formula	system	method	remark	result
gaseous HfO(OH)2	name: dihydroxooxohafnium	B2GP-PLYP-D3(BJ)//ωB97X-D3(BJ)	not checked against measurements	vertical ionization potential 10.38 eV; adiabatic ionisation energy 9.27 eV; vertical electron affinity (VEA) 1.22 eV; adiabatic EA 1.36 eV; vertical electron detachment energy of the anion 1.46 eV
gaseous SbHCl	name: chlorohydridoantimony	ωB97M-V//ωB97X-D3(BJ)	not checked against measurements	vertical ionization potential 8.53 eV; adiabatic ionisation energy 8.47 eV; vertical electron affinity (VEA) 1.50 eV; adiabatic EA 1.64 eV; vertical electron detachment energy of the anion 1.71 eV
gaseous Ti(MeCp)I3	name: triiodo(methylcyclopentadienyl)titanium	r2SCAN-D4//ωB97X-D3(BJ)	not checked against measurements	vertical ionization potential 8.06 eV; adiabatic IP (cation undergoes rearrangement) 8.22 eV; adiabatic EA 2.32 eV
gaseous ScOCl	name: chlorooxoscandium	PBE0-D3(BJ)//ωB97X-D3(BJ)	not checked against measurements	vertical ionization potential 9.99 eV; adiabatic ionisation energy 9.50 eV; vertical electron affinity (VEA) 1.29 eV; adiabatic EA 1.38 eV; vertical electron detachment energy of the anion 1.46 eV
gaseous CoCl2(SMe2)	name: dichloro(dimethyl sulfide)cobalt	B2GP-PLYP-D3(BJ)//ωB97X-D3(BJ)	not checked against measurements	vertical ionization potential 9.27 eV; vertical electron affinity (VEA) 1.93 eV; adiabatic EA 2.03 eV; vertical electron detachment energy of the anion 2.15 eV
gaseous IrCp(CNMe)	name: (cyclopentadienyl)(methyl isocyanide)iridium	r2SCAN-D4//ωB97X-D3(BJ)	not checked against measurements; a ground state's spin is unsure	vertical ionization potential 6.29 eV; adiabatic ionisation energy 6.16 eV; vertical electron affinity (VEA) 0.58 eV; adiabatic EA 1.46 eV
gaseous PH2F	name: fluorophosphine	ωB97M-V//ωB97X-D3(BJ)	-	vertical ionization potential 10.63 eV
gaseous P(SiH3)	name: (silyl)phosphorus	B2GP-PLYP-D3(BJ)//ωB97X-D3(BJ)	not checked against measurements	vertical ionization potential 9.60 eV; adiabatic IP (cation undergoes rearrangement) 7.98 eV; vertical electron affinity (VEA) 1.38 eV; adiabatic EA 1.55 eV; vertical electron detachment energy of the anion 1.69 eV